Simulation summary

monoclinic Sr3Cd4Si2 (C2/m) was studied in PET-MAD-S 1.6 (machine-learned potential), where its enthalpy of formation equals -0.38 eV per atom.